Simulation summary

| Formula | Symmetry | Theory | Result |
|---|---|---|---|
| GaAl₂PAs₂ | No. 44 | PET-OMAD-S (machine-learned potential) | Hill-averaged shear modulus GH 37.62 GPa; polycrystalline Young's modulus (Hill) 95.88 GPa; νH 0.274; empirically predicted hardness HV 5.680 GPa; polycrystalline longitudinal sound velocity 5.614 km/s; transverse acoustic velocity vT in polycrystalline form 3.131 km/s |
| Ta5MoPt2 | P-4m2 | PET-MAD-S 1.6 (machine-learned potential) | Hill-averaged shear modulus GH 57.48 GPa; polycrystalline Young's modulus (Hill) 157.0 GPa; highest zone-center phonon frequency of the computed cell 255.6 cm-1; excess enthalpy over a mechanical mixture of Pm-3n Mo₃Pt and Pm-3n Ta₃Pt -30.82 meV per atom; νH 0.366; polycrystalline longitudinal sound velocity 3.973 km/s |
| K₂AlTlI₆ | No. 146 | DFT (PBEsol) | Hill-averaged shear modulus GH 4.37 GPa; polycrystalline Young's modulus (Hill) 11.83 GPa; single-crystal elastic constant C11 24.70 GPa; single-crystal elastic constant C12 14.99 GPa; single-crystal elastic constant C13 11.80 GPa |
| AgCuHgSiS₄ | No. 82 | PET-OMat-S (machine-learned potential) | Hill-averaged shear modulus GH 22.37 GPa; polycrystalline Young's modulus (Hill) 60.06 GPa; single-crystal elastic constant C11 83.99 GPa; single-crystal elastic constant C12 55.71 GPa; single-crystal elastic constant C13 52.83 GPa; single-crystal elastic constant C33 80.90 GPa |
| ordered Al₀.₅Ga₀.₅N | No. 26 | DFT (PBEsol) | Hill-averaged shear modulus GH 113.1 GPa; polycrystalline Young's modulus (Hill) 284.6 GPa; νH 0.258; empirically predicted hardness HV 17.08 GPa; polycrystalline longitudinal sound velocity 8.550 km/s |
| Al5As4Sb | R3m | SevenNet-0 (machine-learned potential) | Hill-averaged shear modulus GH 27.71 GPa; polycrystalline Young's modulus (Hill) 72.41 GPa; single-crystal elastic constant C11 103.2 GPa; single-crystal elastic constant C12 42.84 GPa; single-crystal elastic constant C13 38.53 GPa; single-crystal elastic constant C33 115.5 GPa |
| ZnTaPt₂ | No. 25 | PET-OMAD-S (machine-learned potential) | Hill-averaged shear modulus GH 72.05 GPa; polycrystalline Young's modulus (Hill) 194.4 GPa; νH 0.349; polycrystalline longitudinal sound velocity 4.234 km/s; transverse acoustic velocity vT in polycrystalline form 2.038 km/s; θD^el 275.2 K |
| GeBiSe₃ | No. 148 | PET-OMat-S+D3(BJ) (machine-learned potential) | Hill-averaged shear modulus GH 14.36 GPa; polycrystalline Young's modulus (Hill) 37.04 GPa; single-crystal elastic constant C11 66.49 GPa; single-crystal elastic constant C12 24.94 GPa; single-crystal elastic constant C13 15.81 GPa; single-crystal elastic constant C33 34.99 GPa |
| Ba₂GeO₄ | No. 40 | DFT (PBEsol) | Hill-averaged shear modulus GH 28.41 GPa; polycrystalline Young's modulus (Hill) 75.05 GPa; νH 0.321; polycrystalline longitudinal sound velocity 4.404 km/s; transverse acoustic velocity vT in polycrystalline form 2.262 km/s |
| Cd4HgS4Se | R3m | Stillinger-Weber (force field) | Hill-averaged shear modulus GH 35.51 GPa; polycrystalline Young's modulus (Hill) 88.89 GPa; single-crystal elastic constant C11 109.8 GPa; single-crystal elastic constant C12 35.22 GPa; single-crystal elastic constant C13 32.87 GPa; single-crystal elastic constant C33 114.8 GPa |
| In₂Al₂Sb₃As | No. 160 | MACE-MPA-0 (machine-learned potential) | Hill-averaged shear modulus GH 20.91 GPa; polycrystalline Young's modulus (Hill) 54.55 GPa; single-crystal elastic constant C11 79.25 GPa; single-crystal elastic constant C12 31.96 GPa; single-crystal elastic constant C13 27.30 GPa; single-crystal elastic constant C33 86.15 GPa |
| TaIrPtNi | No. 119 | PET-OMat-S (machine-learned potential) | Hill-averaged shear modulus GH 110.2 GPa; polycrystalline Young's modulus (Hill) 289.5 GPa; single-crystal elastic constant C11 341.6 GPa; single-crystal elastic constant C12 205.3 GPa; single-crystal elastic constant C13 215.1 GPa; single-crystal elastic constant C33 378.8 GPa |
| GaAl₅As₆ | No. 21 | PET-OMAD-S (machine-learned potential) | Hill-averaged shear modulus GH 36.66 GPa; polycrystalline Young's modulus (Hill) 92.96 GPa; νH 0.268; empirically predicted hardness HV 5.536 GPa; polycrystalline longitudinal sound velocity 5.406 km/s; transverse acoustic velocity vT in polycrystalline form 3.044 km/s |
| KCdP | No. 187 | PET-OMAD-S (machine-learned potential) | Hill-averaged shear modulus GH 17.63 GPa; polycrystalline Young's modulus (Hill) 44.40 GPa; single-crystal elastic constant C11 91.82 GPa; single-crystal elastic constant C12 38.52 GPa; single-crystal elastic constant C13 7.85 GPa; single-crystal elastic constant C33 33.06 GPa |
| LiYSSe | No. 160 | PET-OMat-S (machine-learned potential) | Hill-averaged shear modulus GH 23.63 GPa; polycrystalline Young's modulus (Hill) 59.98 GPa; single-crystal elastic constant C11 98.40 GPa; single-crystal elastic constant C12 28.67 GPa; single-crystal elastic constant C13 19.65 GPa; single-crystal elastic constant C33 66.40 GPa |
| K2SeI4 | I4/mmm | PET-MAD-S 1.6+D3(BJ) (machine-learned potential) | Hill-averaged shear modulus GH 6.59 GPa; polycrystalline Young's modulus (Hill) 16.57 GPa; single-crystal elastic constant C11 28.41 GPa; single-crystal elastic constant C12 5.10 GPa; single-crystal elastic constant C13 3.92 GPa; single-crystal elastic constant C33 20.96 GPa |